Calculations on V2Te3 (space group C2/m) with r²SCAN+rVV10 yield an energy cost of exfoliation per unit area (ΔE_exf) of 19.5 meV Å⁻², an E_exf of 70 meV atom⁻¹ and an ionisation energy of the monolayer of 5.01 eV.

With r²SCAN+rVV10, we obtain for GeSe (space group Cmcm) an energy cost of exfoliation per unit area (ΔE_exf) of 28.0 meV Å⁻², an E_exf of 113 meV atom⁻¹, an ionisation energy of the monolayer of 4.44 eV, a monolayer electron affinity of 3.43 eV and an out-of-plane distance between a layer's outermost nuclei of 2.61 Å.

Calculations on LiSrSeI (space group R-3m) with r²SCAN+rVV10 yield an energy cost of exfoliation per unit area (ΔE_exf) of 11.2 meV Å⁻², an E_exf of 24 meV atom⁻¹ and an E_exf (lower-energy stacking) of 11.4 meV Å⁻².

Calculations on manganese disulfide (space group C2/m) with r²SCAN+rVV10 yield an energy cost of exfoliation per unit area (ΔE_exf) of 19.1 meV Å⁻², an E_exf of 61 meV atom⁻¹, an E_exf (lower-energy stacking) of 19.5 meV Å⁻², an ionisation energy of the monolayer of 5.95 eV and a monolayer electron affinity of 5.32 eV.

With r²SCAN+rVV10, we obtain for Mn2VSe6 (space group C2/m) an energy cost of exfoliation per unit area (ΔE_exf) of 20.6 meV Å⁻², an E_exf of 73 meV atom⁻¹, an E_exf (lower-energy stacking) of 22.4 meV Å⁻², a monolayer density of states at the Fermi level of 0.30 per eV per atom and a valence–conduction band overlap in the monolayer of 0.65 eV.

With r²SCAN+rVV10, we obtain for germanium monosulfide (space group Pnma) an energy cost of exfoliation per unit area (ΔE_exf) of 29.5 meV Å⁻², an E_exf of 118 meV atom⁻¹, an ionisation energy of the monolayer of 5.33 eV, a monolayer electron affinity of 3.35 eV and an out-of-plane distance between a layer's outermost nuclei of 2.60 Å.

Calculations on TiSbS4 (space group C2/m) with r²SCAN+rVV10 yield an energy cost of exfoliation per unit area (ΔE_exf) of 17.7 meV Å⁻², an E_exf of 66 meV atom⁻¹, a monolayer density of states at the Fermi level of 0.40 per eV per atom, a monolayer WF of 5.93 eV and an out-of-plane distance between a layer's outermost nuclei of 2.90 Å.

Calculations on Th2H2SeS2 (space group R-3m) with r²SCAN+rVV10 yield an energy cost of exfoliation per unit area (ΔE_exf) of 17.3 meV Å⁻², an E_exf of 35 meV atom⁻¹ and an ionisation energy of the monolayer of 7.52 eV.